Calculated properties

When LaAsS2 (Cm) is calculated with PET-MAD-S 1.6+D3(BJ) (machine-learned potential) (remark: without LO-TO splitting), the highest phonon wavenumber at q = 0 (without LO–TO splitting) is 364 cm-1.

When BaSrAgBi (F-43m) is calculated with r2SCAN meta-GGA (remark: without LO-TO splitting), the highest phonon wavenumber at q = 0 (without LO–TO splitting) is 97 cm-1.